{"compound": "Mn2Ni8Ga4AlSi", "space_group": "R-3m", "system": "(11-20) surface", "method": "r2SCAN", "work function [eV]": 4.75}
{"compound": "Nb2ReB2", "space_group": "P4/mbm", "system": "(301) surface", "method": "PBEsol", "work function [eV]": 4.38}
{"compound": "RuAl3", "space_group": "I4/mmm", "system": "(103) surface", "method": "r2SCAN", "work function [eV]": 4.27}
{"compound": "Ca2Pd2Zn", "space_group": "Immm, no. 71", "system": "(112) surface", "method": "r2SCAN", "work function [eV]": 3.19}
{"compound": "NiAg5Al2", "space_group": "P4/mmm, no. 123", "system": "(104) surface, non-spin-polarized", "method": "r2SCAN", "work function [eV]": 4.50}
{"compound": "TaNiPt2", "space_group": "I4/mmm", "system": "(111) surface, no spin", "method": "r2SCAN", "work function [eV]": 4.72}
{"compound": "W3Tc", "space_group": "Fm-3m, no. 225", "system": "(331) surface", "method": "r2SCAN", "work function [eV]": 4.55}
{"compound": "Ir2B", "space_group": "P6_3/mmc, no. 194", "system": "(10-11) surface", "method": "r2SCAN", "work function [eV]": 5.36}